Simulation summary

DFT (PBEsol) gives HfZrN2 (space group P4/mmm) a density of states within about 0.2 eV of the Fermi level of 0.307 states/eV per atom and a mean Fermi velocity of 10.13 10⁵ m/s. DFT (PBEsol) predicts that LiWRu2 (space group Fm-3m) has a density of states within about 0.2 eV of the Fermi level of 0.714 states/eV per atom, a mean Fermi velocity of 3.943 10⁵ m/s, a shear modulus (Hill average) of 97.84 GPa, a Young's modulus (Hill average) of 258.9 GPa, an elastic constant C11 of 372.7 GPa and an elastic constant C12 of 178.9 GPa. DFT (PBE) predicts that ScRuGe (space group P-62m) has a density of states within about 0.2 eV of the Fermi level of 0.325 states/eV per atom. vdW-DF-cx gives Ag3Cu3Bi2 (space group Pmm2) a density of states within about 0.2 eV of the Fermi level of 0.380 states/eV per atom. r2SCAN meta-GGA gives ZnAl (space group Fd-3m) a density of states within about 0.2 eV of the Fermi level of 0.339 states/eV per atom and a mean Fermi velocity of 13.61 10⁵ m/s. DFT (PBE) predicts that beta-molybdenum digermanide has a density of states within about 0.2 eV of the Fermi level of 0.253 states/eV per atom and a mean Fermi velocity of 3.867 10⁵ m/s. rev-vdW-DF2 gives TiNbN2 (space group P4/mmm) (under uniaxial strain of +0.5% in the [001] direction) a density of states within about 0.2 eV of the Fermi level of 0.452 states/eV per atom, a mean Fermi velocity of 8.080 10⁵ m/s, an energy relative to the unstrained cell of 0.598 meV/atom and a uniaxial stress, positive in tension of 3.091 GPa. DFT-LDA predicts that CuSnO2 (space group I4mm) has a density of states within about 0.2 eV of the Fermi level of 0.531 states/eV per atom and a mean Fermi velocity of 3.169 10⁵ m/s.